Calculated properties

| Formula | Case | Theory | Remark | Solute binding energy at the most stable site relative to a substitutional site in bulk Si, negative if bound [eV] |
|---|---|---|---|---|
| B replacing Si at the Σ5 (310)/[001] symmetric tilt GB in diamond-cubic Si | q = 0, boundary area per solute 0.94 nm² | DFT (PBEsol) | not checked against measurements; a carrier is delocalized, so it depends on the cell's size | -0.11 |